DFT results

1. monoclinic Ta2MoGe2Si4 [C2], pressure: 6 GPa: PBEsol volume 14.1 Å³/atom